Within r2SCAN meta-GGA, Ca2RhCuGa (space group Imm2) is found to have a mean Bader charge (Ca) of 1.32 e, a mean Bader charge (Rh) of -1.48 e, a mean Bader charge (Cu) of -0.76 e and a mean Bader charge (Ga) of -0.41 e.